HSE06 on r2SCAN geometries gives an O atom (bonded to 4 In; 3.10 Å from the defect) at interstitial H (charge -1; as a hydroxyl; nearest metals Zn at 2.2 Å, In at 2.3 Å, In at 2.6 Å, In at 2.8 Å and In at 3.4 Å) in amorphous In-Zn-O with In:Zn = 5:1 (remark: such values missed their lab check; a learned potential made the glass; it may ionize in a larger cell; metals trap two of the electrons, and in HSE06 such forms are almost never as stable as charge +1) a C_Q(¹⁷O) of 2.06 MHz.